GaAl<sub>4</sub>B<sub>3</sub>N<sub>8</sub> (space group Cm), neutral V<sub>N</sub> (site 2 of 8), 32-atom cell
functional: CAM-B3LYP
remark: doubtful
theoretical largest spacing between adjacent energy levels near the Fermi level: 3.521 eV

Sc<sub>5</sub>Al<sub>3</sub>N<sub>8</sub> (space group Pmmm)
functional: r²SCAN
a-axis length: 3.044 angstrom
lattice constant b: 4.399 angstrom
cell length c: 12.24 angstrom

La<sub>2</sub>Ru<sub>3</sub>Co (space group R-3m), neutral Ru<sub>La</sub>, 24-atom cell
functional: HSE06
net spin magnetisation per cell: 7.913 Bohr magnetons
largest local spin magnetic moment μ<sub>spin</sub>: 2.021 Bohr magnetons

Al7P5As2 (space group Cm), Sn substituting for Al (site 6 of 7), 1 in 21
functional: LDA
remark: doubtful: it includes the strain energy of another functional's geometry
substitutional energy: 1.92 eV

Ti<sub>6</sub>C<sub>3</sub>O<sub>2</sub>(110) slab (space group C2/m), 4.3 Å film
functional: AM05
D(E) averaged from about 0.2 eV below to about 0.2 eV above E<sub>F</sub>: 0.796 states/eV per atom

In<sub>2</sub>HfSiO<sub>7</sub> (space group Cm), Pb<sub>In</sub>, 1 in 6
functional: PET-OMat-S (machine-learned potential)
substitutional energy: 1.88 eV

IrCo<sub>2</sub>NiGa<sub>4</sub>(11-20) slab (space group R-3m), 6.2 Å film
functional: PBEsol
D(E) averaged from about 0.2 eV below to about 0.2 eV above E<sub>F</sub>: 0.626 states/eV per atom
spin polarization P close to the Fermi level: 2.83 %
largest local spin magnetic moment μ<sub>spin</sub>: 0.400 Bohr magnetons

monoclinic Ag2BeSe2SiTe2 (space group C2, monoclinic)
functional: HSE06
strong optical absorption onset E<sub>onset</sub> at 10 μm⁻¹: 2.966 eV
589 nm reflectivity: 23.71 %
index of refraction n for 589 nm light: 2.898
Im(ñ) at 589 nm: 0.005
index of refraction n for 193 nm light: 2.095
Im(ñ) at 193 nm: 1.925